Compound, Symmetry, System, Method, Remark, Result
orthorhombic perovskite strontium zirconium oxide, "Pnma, #62", "substitutional Ta impurity at the Zr site, sublattice concentration 1/8", GGA-PBEsol, doubtful, net spin magnetization integrated over the cell 0.253 μ_B; maximum local spin moment 0.042 μ_B
InAl4AsSb4, R3m, "Mg substituting for In, 1 in 4", SOGGA11, doubtful, net spin magnetization integrated over the cell 0.121 μ_B; maximum local spin moment 0.010 μ_B
strontium zincate (SrZnO2), "Pna2_1, #33", "substitutional N impurity at the O site (site 1 of 2), sublattice concentration 1/16", PBEsol+D3(BJ), -, net spin magnetization integrated over the cell 0.999 μ_B; maximum local spin moment 0.525 μ_B
CsKCd2Sb2, P-3m1, "Ag substituting for Cd, 1 in 8", mBEEF, doubtful, net spin magnetization integrated over the cell 0.355 μ_B; maximum local spin moment 0.033 μ_B
MgGeP2O8, C2/m, "neutral Mg-on-Ge antisite, 48-atom cell", GGA-PBEsol, -, net spin magnetization integrated over the cell 2 μ_B; maximum local spin moment 0.237 μ_B
Rb2ZrCl2I4, C2/m, "Nb substituting for Zr, 1 in 4", GGA-PBEsol, -, net spin magnetization integrated over the cell 1 μ_B; maximum local spin moment 0.641 μ_B
zinc-blende AlP, F-43m, "Se substituting for Al, 1 in 27", LDA, doubtful, net spin magnetization integrated over the cell 0.250 μ_B; maximum local spin moment 0.035 μ_B
ordered Sn0.0625Ge0.1875Si0.75, "P1, #1", "neutral vacant Ge site (site 1 of 3), supercell of 48 atoms", LDA, -, net spin magnetization integrated over the cell 0.000 μ_B; maximum local spin moment 0.000 μ_B
OsClBr3, "Cc, #9", "neutral vacant Os site, supercell of 30 atoms", r²SCAN, -, net spin magnetization integrated over the cell 12 μ_B; maximum local spin moment 1.605 μ_B
In4Ga2P5As, "Pm, #6", "neutral vacant In site (site 2 of 4), supercell of 24 atoms", HLE16, doubtful, net spin magnetization integrated over the cell 1.068 μ_B; maximum local spin moment 0.242 μ_B
CdHgSSe, "Cm, #8", "substitutional Bi impurity at the S site (site 1 of 4), sublattice concentration 1/8", r2SCAN+D3(BJ)-ATM, doubtful, net spin magnetization integrated over the cell 0.222 μ_B; maximum local spin moment 0.060 μ_B
ordered Cs0.6Li0.4Br, "Cm, #8", "substitutional Se impurity at the Br site (3-fold site), sublattice concentration 1/15", r2SCAN+D4, -, net spin magnetization integrated over the cell 1 μ_B; maximum local spin moment 0.560 μ_B
HNiOCl, "Cm, #8", "substitutional Sb impurity at the Ni site, sublattice concentration 1/9", r²SCAN, -, net spin magnetization integrated over the cell 15 μ_B; maximum local spin moment 1.611 μ_B
Bi2SO6, "C2/c, #15", "substitutional H impurity at the O site (site 1 of 3), 4.17% H-doped", MGGAC, -, net spin magnetization integrated over the cell 1.002 μ_B; maximum local spin moment 0.455 μ_B
In2Al2AsSb3, "P1, #1", "neutral interstitial As, supercell of 32 atoms", GGA-PBEsol, "doubtful: the moment doesn't fit the electron count, so bands are partly filled on this k-mesh", net spin magnetization integrated over the cell 0.895 μ_B; maximum local spin moment 0.158 μ_B
WMo3Se6Te2, "Pmm2, #25", "substitutional Sb impurity at the Te site, sublattice concentration 1/4", r2SCAN+D3(BJ), "doubtful: the moment doesn't fit the electron count, so bands are partly filled on this k-mesh", net spin magnetization integrated over the cell 0.896 μ_B; maximum local spin moment 0.151 μ_B
AgNCO, R-3, "neutral C-on-N antisite, 24-atom cell", vdW-DF-cx, -, net spin magnetization integrated over the cell 1 μ_B; maximum local spin moment 0.391 μ_B
lutetium vanadate (LuVO4), "C2/c, #15", "substitutional Rh impurity at the Lu site, sublattice concentration 1/4", GGA-PBEsol, -, net spin magnetization integrated over the cell 3.987 μ_B; maximum local spin moment 2.439 μ_B
rubidium difluoroiodate (RbIO2F2), "Pca2_1, #29", "neutral vacant F site (3-fold site), supercell of 24 atoms", TASK, -, net spin magnetization integrated over the cell 1 μ_B; maximum local spin moment 0.371 μ_B
CsNa2Bi, "R-3m, #166", "neutral vacant Na site, supercell of 32 atoms", r2SCAN+D4, "doubtful: the moment doesn't fit the electron count, so bands are partly filled on this k-mesh", net spin magnetization integrated over the cell 0.778 μ_B; maximum local spin moment 0.160 μ_B
LiNbO3-type ZnTiO3, R3c, "Mn substituting for Zn, 12.5% Mn", AK13, -, net spin magnetization integrated over the cell 5 μ_B; maximum local spin moment 4.534 μ_B
TiSi2C3, "Cm, #8", "substitutional Al impurity at the Si site (site 1 of 4), sublattice concentration 1/16", r²SCAN, -, net spin magnetization integrated over the cell 1 μ_B; maximum local spin moment 0.314 μ_B
Rb2Ag2SeTe, P-6m2, "Pt substituting for Ag (next to 3 Te), 1 in 8", GGA-PBEsol, "doubtful: the moment doesn't fit the electron count, so bands are partly filled on this k-mesh", net spin magnetization integrated over the cell 0.652 μ_B; maximum local spin moment 0.178 μ_B
Cr2Ag2SbS6, "C2/m, #12", "substitutional Nb impurity at the Cr site, sublattice concentration 1/6", r²SCAN, -, net spin magnetization integrated over the cell 14 μ_B; maximum local spin moment 2.808 μ_B
MgZrCo4, F-43m, "neutral Co vacancy, 24-atom cell", GGA-PBEsol, doubtful, net spin magnetization integrated over the cell 12.61 μ_B
zinc blende gallium monophosphide, -, "substitutional Cr impurity at the Ga site, sublattice concentration 1/27", r²SCAN, -, net spin magnetization integrated over the cell 3 μ_B; maximum local spin moment 2.952 μ_B
Ta4V2C3, "P3m1, #156", "substitutional Mn impurity at the Ta site (site 3 of 4), sublattice concentration 1/16", GGA-PBEsol, doubtful, net spin magnetization integrated over the cell 1.382 μ_B
MgTe, F-43m, "Ag substituting for Mg, 1 in 27", r2SCAN+D3(BJ), -, net spin magnetization integrated over the cell 1 μ_B; maximum local spin moment 0.119 μ_B
Mg2Cd3ZnSe6, "Cm, #8", "neutral vacant Mg site (site 2 of 2), supercell of 36 atoms", GGA-PBEsol, "doubtful: the moment doesn't fit the electron count, so bands are partly filled on this k-mesh", net spin magnetization integrated over the cell 0.995 μ_B; maximum local spin moment 0.124 μ_B
Sr2SnO4, P42/ncm, "K substituting for Sr, 1 in 8", r2SCAN+D3(BJ), -, net spin magnetization integrated over the cell 1 μ_B; maximum local spin moment 0.188 μ_B
CsAgC2, "P4_2/mmc, #131", "neutral H in an interstitial position, supercell of 32 atoms", GGA-PBEsol, -, net spin magnetization integrated over the cell 1 μ_B; maximum local spin moment 0.177 μ_B
thortveitite-type YDS, -, "substitutional vanadium impurity at the Si site, sublattice concentration 1/6", PBEsol+U, -, net spin magnetization integrated over the cell 0.999 μ_B; maximum local spin moment 0.969 μ_B